Calculated properties

- Cd2SeTe in P3m1: LDA (VWN) (remark: doubtful: it includes the strain energy of another functional's geometry) ΔE (vs. Pmn21 phase) 10.72 meV atom⁻¹
- Sc<sub>6</sub>WO<sub>12</sub> in No. 148, +2% uniaxial strain along [1-100]: SCAN0 calculated lowest direct bandgap 5.814 eV
- SnHg<sub>2</sub>STe<sub>2</sub> in No. 156: GGA-PBEsol B<sub>0</sub> 34 GPa
- NbW<sub>2</sub>Re<sub>4</sub> in No. 107: SCAN+rVV10 formation energy from the elements 0.03 eV per atom